DFT results

At the GGA-PBEsol level, the (110) zinc-blende Si0.5Ge0.5 surface (3.9 Å film, hydrogen-capped) shows a nucleus-to-nucleus film thickness excluding hydrogen atoms of 1.921 Å and a shortest distance between non-H atoms of 2.384 Å.
At the DFT-LDA level, F substituting for C in TaC (space group I4/mmm) (under -2% of biaxial strain in the (001) plane, 1 in 16) (remark: doubtful: the k-mesh, or the interpolation on it, may be too coarse) shows an average DOS within approximately ±0.4 eV of the Fermi level of 0.307 states/eV per atom.
At the r²SCAN level, a neutral vacancy on the Mn sublattice in ilmenite-type MnNiO3 (40-atom cell, from the pure elements) shows a defect formation energy of 8.5 eV.
According to GGA-PBEsol, L12 ScAl3 (space group No. 221) has an average DOS within approximately ±0.4 eV of the Fermi level of 0.324 states/eV per atom.
At the GGA-PBE level, a neutral vacancy on the Ni sublattice in orthorhombic PdNiGe2 (space group No. 31) (32-atom cell, from the pure elements) (remark: doubtful: it includes the strain energy of another functional's geometry) shows a defect formation energy of 0.9 eV.
According to GGA-PBEsol, the (10-10) surface of Cu2InAlO4 (space group P-3m1) (10.6 Å film) has an EA of 4.5 eV.
At the GGA-PBE level, monoclinic ScAlO3 (space group No. 8) shows a calculated energy band gap of 4.4 eV.
At the GGA-PBE level, cubic AgHg3Li12 (space group No. 221) shows a volume of 17 A^3/atom.